Q: What does rev-vdW-DF2 give for atomic I adsorbed on Cu(111)?
A: The d_min(I–Cu), adsorbate I to surface Cu is 2.68 Å.